DFT results

## CaMg<sub>7</sub>Se<sub>8</sub> [#216]
PET-OMAD-S (machine-learned potential) results
mean phonon thermal conductivity κ<sub>ph</sub> at a temperature of 300 K: 3.603 W m⁻¹ K⁻¹
average lattice thermal conductivity of the isotopically pure crystal at 300 K: 3.688 W m⁻¹ K⁻¹

## AuInSTe [#24]
PBEsol results
remark: without LO-TO splitting
ω<sub>max</sub>(Γ): 274 cm-1

## CdCl<sub>6</sub>Cs<sub>2</sub>Sr [#225], +1.6% biaxial strain in the (110) plane
HSE06 results
calculated smallest valence-to-conduction band gap at the same k-point: 5.451 eV
energy relative to the unstrained structure: 2.417 meV/atom
mean in-plane normal stress in the tension-positive convention: 0.631 GPa

## Cr<sub>2</sub>Sn [#139]
optB86b-vdW results
V/N: 14.2 Å³/atom

## Ca2MgNi2 [Immm]
r2SCAN results
E<sub>f</sub>: -0.09 eV/atom

## AlAs<sub>2</sub>Bi<sub>2</sub>In<sub>3</sub> [#42]
PET-OMAD-S (machine-learned potential) results
E<sub>f</sub>: -0.05 eV/atom

## L12 Pd<sub>3</sub>Ti, -0.75% biaxial strain in the (111) plane
AM05 results
remark: doubtful: the average over energy may be far from the value at the Fermi level itself, and can even change the other way
DOS within ~0.2 eV of E<sub>F</sub>: 0.586 states/eV per atom

## barium metatantalate [#55]
r2SCAN+rVV10 results
remark: doubtful: it includes the strain energy of another functional's geometry
E<sub>f</sub>: -3.36 eV/atom

## Ag3CuIn2 [Pm]
LDA results
V/N: 17.0 Å³/atom

## AgAlGeS4 [I-4]
PBEsol results
Debye temperature Θ<sub>D</sub> from the average sound velocity: 288.9 K

## AlBGa<sub>4</sub>N<sub>6</sub> [#146], -1% uniaxial strain along [0001]
TASK results
calculated band gap: 4.07 eV

## ZrW2O8 [P-3m1]
N12 results
remark: doubtful: it includes the strain energy of another functional's geometry
E<sub>f</sub>: -2.43 eV/atom

## Nb6C3N2 [C2/m]
HSE06 results
E<sub>f</sub>: -0.90 eV/atom

## BiCl<sub>6</sub>K<sub>2</sub>Li [#146], on the lattice of LiAg2BiCl6
PBEsol results
remark: without LO-TO splitting
ω<sub>max</sub>(Γ): 335 cm-1

## Ge3Si [P3m1], -1% biaxial strain in the (0001) plane
evGW0@r2SCAN results
calculated smallest valence-to-conduction band gap at the same k-point: 1.060 eV

## Sc3Pt2Al [Immm]
PBEsol results
min. optical phonon freq. at Γ (imag. as negative): 57.43 cm-1

## PbSiSn<sub>8</sub> [#82]
LDA results
min. optical phonon freq. at Γ (imag. as negative): 50.84 cm-1

## cadmium stannate [#74], on the lattice of Mg2SnO4
PBE0 results
calculated band gap: 3.20 eV

## Mg<sub>3</sub>O<sub>4</sub>Zn [#187], at 1.5 GPa
HSE06 results
calculated smallest valence-to-conduction band gap at the same k-point: 4.583 eV

## As<sub>2</sub>Na<sub>2</sub>Th [#164]
PBEsol results
B<sub>0</sub>: 45 GPa

## Ba2N2H [C2/c], +2% biaxial strain in the (001) plane
HSE06 results
V/N: 21.4 Å³/atom

## Al<sub>2</sub>BrCuSe<sub>3</sub> [#8]
LDA results
electron effective mass: 0.18 m0

## C<sub>6</sub>Si<sub>5</sub>Ta [#156]
PET-OMAD-S (machine-learned potential) results
min. optical phonon freq. at Γ (imag. as negative): 59.55 cm-1

## GaPdPt<sub>2</sub> [#123]
HSE06 results
C<sub>13</sub>: 183.2 GPa
C<sub>33</sub>: 253.4 GPa
C<sub>44</sub>: 71.86 GPa
Hill-averaged Poisson ratio: 0.371
polycrystalline P-wave velocity: 4.220 km s⁻¹
S-wave velocity of the polycrystalline material: 1.913 km s⁻¹

## FMgNSr [#160]
PET-MAD-S 1.6 (machine-learned potential) results
C<sub>11</sub>: 123.2 GPa
C<sub>12</sub>: 25.82 GPa
C<sub>13</sub>: -9.49 GPa
C<sub>33</sub>: 13.24 GPa
C<sub>44</sub>: -11.95 GPa

## Sn7Si [R3m], +1.5% biaxial strain in the (11-20) plane
r2SCAN results
DOS within ~0.2 eV of E<sub>F</sub>: 0.050 states/eV per atom
energy relative to the unstrained structure: 4.481 meV/atom
mean in-plane normal stress in the tension-positive convention: 1.382 GPa

## Li2Lu2STe3 [C2]
r2SCAN results
E<sub>f</sub>: -1.41 eV/atom

## Y2ZnAl6 [C2/m]
PBEsol results
remark: doubtful: it relaxed to a cell whose proportions differ from the given one's by over 8%
DOS within ~0.2 eV of E<sub>F</sub>: 0.301 states/eV per atom
G<sub>Hill</sub>: 51.72 GPa
VRH Young's modulus: 128.2 GPa
Hill-averaged Poisson ratio: 0.240
polycrystalline P-wave velocity: 6.159 km s⁻¹
S-wave velocity of the polycrystalline material: 3.603 km s⁻¹

## ScCdAu4 [F-43m]
r2SCAN results
min. optical phonon freq. at Γ (imag. as negative): -46.04 cm-1

## cobaltite (cobalt sulfarsenide)
HSE06 results
calculated band gap: 1.78 eV
measured: band gap = 0.6 eV (cobaltite, 298 K)

## InLa<sub>3</sub>Tl [#44]
WC results
calculated band gap: 0.00 eV

## LaYH4 [P4/mmm], 1 + 1 superlattice
r2SCAN+SOC results
E<sub>f</sub>: -0.76 eV/atom